Task: estimate the HSE06 result for a threefold-coordinated N with a dangling bond (bonded to three Ga) near the Si₃N₄/GaN(11̄00) interface (0.8 Å deep in GaN, measured from interface 1) (remark: one site in one model; the carrier is trapped on other atoms nearby; this method failed its lab check on Si and SiC).
Answer: (+1/0) charge transition level above the VBM of GaN 0.97 eV, trap depth below the GaN conduction band edge, +1/0 transition 2.24 eV, Et − Ev (+1/0), a-Si₃N₄ 0.29 eV, trap depth below the conduction band of amorphous Si₃N₄, +1/0 transition 4.15 eV, (0/-1) charge transition level above the VBM of GaN 1.60 eV and trap depth below the GaN conduction band edge, 0/-1 transition 1.61 eV

Q: What does HISS give for a •N≡Ga3 dangling bond with the N replaced by S, near the interface of SiO₂ on polar-face GaN (depth 1.1 Å in the GaN, N-polar (0001̄) face against SiO₂, interface 2) (remark: one site in one model; the defect moves or rebonds away from this site; the same calculation in HSE06 missed its lab check)?
A: The (+2/0) charge transition level above the VBM of GaN is 1.29 eV.

Task: estimate the HSE06 result for N replacing O near the interface between an Al₂O₃ overlayer and GaN(0001) (1.8 Å from the N-face GaN (0001̄) interface (interface 2) into the amorphous Al₂O₃, bonded to 3 Al) (remark: one site in one model; the defect moves or rebonds away from this site; this method missed its lab check).
Answer: (0/-1) charge transition level above the VBM of GaN 1.13 eV, trap depth below the GaN conduction band edge, 0/-1 transition 2.08 eV, Et − Ev (0/-1), a-Al₂O₃ 2.39 eV and trap depth below the conduction band of amorphous Al₂O₃, 0/-1 transition 3.05 eV

Q: What does r²SCAN give for an O vacancy near the interface of Al2SiO5 on GaN(0001) (2.5 Å into the amorphous Al2SiO5 from interface 2, the N face, (000-1), of GaN against Al2SiO5, at a site bonded to 1 Al + 1 Si) (remark: one site in one model; a metastable level in HSE06; not converged with the cell's size; the same calculation in HSE06 missed its lab check)?
A: The (+1/0) charge transition level above the VBM of GaN is 1.55 eV.

Task: estimate the r²SCAN result for near-interface O vacancy in HfO₂/GaN(0001) (amorphous HfO₂ on GaN(0001) (Ga face), interface no. 1, 0.8 Å from the interface into the HfO₂, nearest neighbours 1 Ga + 2 Hf) (remark: one site in one model; includes a wider rearrangement of the stack; not converged with the cell's size; a lower structure may be missing; the same calculation in HSE06 missed its lab check).
Answer: (+2/0) charge transition level above the VBM of GaN 1.43 eV